Simulation summary

crystal, system, theory, remark, result, experiment
P4/nmm ZrSiSe(001) on Ia-3 Lu2O3(100), -, r²SCAN+rVV10, -, d_min (film–substrate) 2.02 angstrom; interface dipole potential 0.52 eV, -
MoS2 on ZrS2, -, r²SCAN+rVV10, -, binding energy between the layers 15.64 meV Å⁻²; separation between the two sheets 3.32 angstrom; interface dipole energy -0.026 eV, -
hexagonal La(0001)/tetragonal Cr5B3(112) junction, -, r²SCAN+rVV10, -, work of interfacial separation 3.64 J m-2; d_min (film–substrate) 2.61 angstrom; ΔΦ (film relative to the substrate) -1.63 eV, -
cubic VH2(111)/marcasite-type NiSb2(010) junction, -, r²SCAN+rVV10, -, work of interfacial separation 1.04 J m-2; d_min (film–substrate) 2.14 angstrom; ΔΦ (film relative to the substrate) -0.14 eV, -
PtSTe/MoTeS vdW heterojunction, -, r²SCAN+rVV10 with HSE06 band edges, this method failed a lab check: barrier for holes, valence band discontinuity ΔEv (positive if higher in the bottom layer) -1.065 eV, -
cubic Si(110)/cubic GaP(110) heterostructure, -, r²SCAN+rVV10 with dielectric-dependent hybrid r²SCAN band edges, -, valence band discontinuity ΔEv (positive if higher in the film) 0.45 eV, "the interface of Si with GaP: valence band offset 0.8 eV (in size, photoemission)"
hexagonal CaAgP(10-10)/orthorhombic MoO3(100) junction, -, r²SCAN+rVV10, -, work of interfacial separation 1.32 J m-2; d_min (film–substrate) 1.68 angstrom; interface dipole potential -3.70 eV, -
Tb on CdSe(0001), -, r²SCAN, -, interfacial energy γ -3.08 J m-2, -
Cmcm Sr2Ta2O7(010) on C2/m As2Te3(001), -, r²SCAN+rVV10, -, work of interfacial separation 0.34 J m-2; d_min (film–substrate) 2.79 angstrom; interface dipole potential 0.35 eV, -
Sr0.5Pb0.5TiO3/PbSnO3 on KTaO3(001), -, a dielectric-dependent hybrid + SOC, this method failed a lab check: barrier for electrons, conduction band discontinuity ΔEc (positive if higher in the second layer) 0.098 eV, -
a-ZrO2 with a crystalline Ta3Lu overlayer, -, r²SCAN, a learned potential made the glass; this method failed its lab check, effective work function (EWF) 3.562 eV, -
cubic LaS(100)/hexagonal Dy(10-10) junction, -, r²SCAN+rVV10, -, work of interfacial separation 1.37 J m-2; d_min (film–substrate) 2.77 angstrom; ΔΦ (film relative to the substrate) -1.44 eV, -
orthorhombic CoGe2(110)/hexagonal InN(11-20) junction, -, r²SCAN+rVV10, -, d_min (film–substrate) 1.88 angstrom; interface dipole potential 0.08 eV, -
P-43m Cu3TaSe4(110) on F-43m InSb(110), -, r²SCAN+rVV10 with HSE06 band edges, -, valence band discontinuity ΔEv (positive if higher in the film) -0.88 eV; conduction band discontinuity ΔEc (positive if higher in the film) 1.43 eV, -
a-Al2O3 with a TaW overlayer, -, r²SCAN with HSE06 band edges, a learned potential made the glass; doubtful, p-type SBH 4.616 eV, -
cubic LaMg2(111)/hexagonal GaN(10-10) junction, -, r²SCAN+rVV10, -, d_min (film–substrate) 2.64 angstrom; interface dipole potential -0.91 eV, -
pyrite CuS2(100)/orthorhombic AgCuS(010) interface, -, r²SCAN+rVV10 with HSE06 band edges, this method failed a lab check: a barrier's change between two metals on one substrate, n-type SBH 0.67 eV; p-type SBH 0.45 eV, -
Ni(111) on top of C-terminated MoC(0001), -, r²SCAN+rVV10, this method failed its lab check, work of separation (WoS) 6.09 J m-2; Wad (capped at 2γ_metal) 4.94 J m-2; equilibrium wetting angle θeq 0 deg, -
interstitial O at the sevenfold CoSi2(001)/Si(001) interface, areal density 1.69 × 10¹⁴ cm⁻², r²SCAN, another sort of site lies lower; a lone dopant may differ; an idealized interface; this method failed its lab check, electron Schottky barrier height 0.52 eV; ΦBp 0.25 eV, -
"junction between SrZrO3 and KTaO3, strained to KTaO3 (001)", -, a dielectric-dependent hybrid + SOC, this method failed a lab check: barrier for electrons, conduction band discontinuity ΔEc (positive if higher in the second layer) -1.910 eV, -
Sc3CoC4 on ZnS(110), -, r²SCAN, -, interfacial energy γ -0.61 J m-2, -
"a-ZrO2 with a crystalline Re overlayer, with 4.5 interfacial O atoms per nm²", -, r²SCAN with HSE06 band edges, a learned potential made the glass; doubtful, p-type SBH 3.389 eV, -
orthorhombic Sb2S3(100)/orthorhombic perovskite LaCrO3(100) junction, -, r²SCAN+rVV10, -, work of interfacial separation 0.76 J m-2; d_min (film–substrate) 2.14 angstrom; interface dipole potential 0.14 eV, -
"junction between In0.25Al0.3125Ga0.4375P and Al0.9375Ga0.0625As0.8125P0.1875, strained to GaAs (001)", -, HSE06 + SOC, -, conduction band discontinuity ΔEc (positive if higher in the second layer) -0.066 eV; valence band discontinuity ΔEv (positive if higher in the first layer) 0.039 eV; theoretical bandgap of the first layer 1.984 eV; theoretical bandgap of the second layer 1.956 eV, -
Y on CdS(10-10), -, r²SCAN, -, interfacial energy γ -4.45 J m-2, -
"a-Al2O3 with a crystalline HfNbC2 overlayer, with 4.5 interfacial O atoms per nm²", -, r²SCAN, a learned potential made the glass; this method failed its lab check, effective work function (EWF) 3.898 eV, -
"a-ZrO2 with a crystalline V3Mo overlayer, with 4.5 interfacial O atoms per nm²", -, r²SCAN, a learned potential made the glass, work function of the metal surface exposed by separating the interface 5.132 eV; unrelaxed work of adhesion 3.576 J m-2, -
CaGe on SiGe(110), -, r²SCAN, -, interfacial energy γ 0.49 J m-2, -
cubic TaC(100)/cubic BP(100) junction, -, r²SCAN+rVV10, -, d_min (film–substrate) 1.58 angstrom; interface dipole potential -1.05 eV, -
P21/c Co2Al9(101) on P63/mmc LiO(0001), -, r²SCAN+rVV10 with HSE06 band edges, this method failed a lab check: a barrier's change between two metals on one substrate, n-type SBH 1.42 eV; p-type SBH 2.94 eV, -
orthorhombic RuAs2(101)/TiO2(110) (P42/mnm) junction, -, r²SCAN+rVV10, -, work of interfacial separation 0.95 J m-2; d_min (film–substrate) 1.88 angstrom; interface dipole potential -0.12 eV, -
Ho on Ga2AsP(110), -, r²SCAN, -, interfacial energy γ -2.96 J m-2, -